tetragonal Ru5Mn3 (I4/mmm)
functional: PBEsol
remark: not the ground state
DOS within ~0.2 eV of E_F: 1.142 states/eV per atom
spin polarization P close to the Fermi level: 6.34 %
maximum site-projected spin moment: 2.077 μB

V2CoNiSi2 (P-4m2), -1% biaxial strain in the (001) plane
functional: PBEsol
DOS within ~0.2 eV of E_F: 1.073 states/eV per atom
maximum site-projected spin moment: 0.127 μB
E_strained − E_unstrained: 2.816 meV/atom
average in-plane stress (tensile positive): -3.371 GPa